First-principles data

## MnIr2Al8 [Immm]
r2SCAN results
antiferromagnetic transition temperature: 170 K
MFA critical temperature Tc: 249 K
Curie–Weiss θ: 148 K
bandwidth of the spin-wave dispersion: 93 meV
maximum magnon propagation speed: 32 km s⁻¹

## MnO6SbSr [P312]
HSE06 results
theoretical energy gap: 0.54 eV

## Ga2Zr3 [P4/mbm]
r2SCAN results
maximum magnon propagation speed: 60 km s⁻¹

## Cu3Ni2 [R-3m]
r2SCAN+SOC results
MCA constant: -0.99 MJ/m³
magnetic anisotropy energy (MAE): -0.17 meV per magnetic atom

## CeCl4H2Pr [P-6m2]
r2SCAN+rVV10 shifted to the HSE06 gap results
remark: 4f levels left out
photon energy at which the direct absorption coefficient reaches 10 μm⁻¹: 7.09 eV

## tetradymite-type Sb2SeTe2, hole carriers
r2SCAN+SOC results
remark: The undoped crystal's own electrons and holes change the coefficient by 10 μV/K or more up to 10¹⁸ per cm³ at 300 K, up to 10¹⁹ at 600 K and up to 10²⁰ at 900 K, and the second set's often at heavier doping and lower temperature too. Those values hang on the gap, and on giving electrons and holes the same relaxation time. r2SCAN usually makes a gap too narrow. HSE06 gives these bands a gap of 0.03 eV
Seebeck coefficient α for a doping density of 1e+18/cm³ at 600 K: 68 μV K⁻¹

## epsilon-Al8Fe5, neutral V_Fe defect, Wyckoff 12e, x = 0.36, y = 0, z = 0, iron-rich growth conditions
r2SCAN results
energy of formation with atoms fixed at their unrelaxed positions: 1.82 eV

## NaO4Ti2 [Pnma]
r2SCAN results
magnon stiffness constant D: 214 meV Å²
Aex: 1.2 pJ/m

## B2Fe4Hf [P4_2/mnm]
r2SCAN+SOC results
orbital contribution to the Hf magnetic moment with spins oriented along the c axis: -0.021 μB
orbital contribution to the B magnetic moment with spins oriented along the c axis: -0.004 μB
orbital moment per Hf atom (M ∥ a): -0.024 μB
orbital moment per B atom (M ∥ a): -0.004 μB

## Br9RbTi2 [P2/c], Tb_Rb defect, chemical potentials set by the host's decomposition products
r2SCAN+rVV10 with HSE06 band edges results
remark: further charges may be stable
energy of formation for net charge 0 with the electron chemical potential at the VBM: 1.43 eV

## monolayer MoS2 covered by a-Al0.9Si0.1O1.55
r2SCAN results
remark: a learned potential made the glass; this method failed its lab check
insulator density: 2.859 g/cc
ε_inf (insulator): 2.587

## AsOsZr [P-62m], 189Os Mössbauer effect
r2SCAN results
quadrupole coupling eQV_zz at the Os site: 1.02 mm/s
zz component of the Os electric-field-gradient tensor in its principal axis system: 1.44 ×10²¹ V/m²
EFG asymmetry (Os): 0.83

## Bi2FeHf3Sc3 [P-62m]
r2SCAN+SOC results
orbital contribution to the Fe magnetic moment with spins oriented along the c axis: 0.013 μB
orbital contribution to the Bi magnetic moment with spins oriented along the c axis: 0.002 μB
orbital moment per Sc atom (M ∥ a): 0.003 μB
orbital moment per Fe atom (M ∥ a): 0.045 μB
orbital moment per Bi atom (M ∥ a): 0.004 μB

## Ca6IrZn [Amm2]
r2SCAN results
zz component of the Ir electric-field-gradient tensor in its principal axis system: 4.39 ×10²¹ V/m²
EFG asymmetry (Ir): 0.41
abs(CQ) for Ir: 86.5 MHz
highest ν_NQR(Ir): 44.5 MHz

## Ba3CoON2 [P4/mmm]
HSE06 results
theoretical direct band gap: 1.86 eV

## MgRh3V2 [P4/mmm]
r2SCAN results
Curie–Weiss θ: 177 K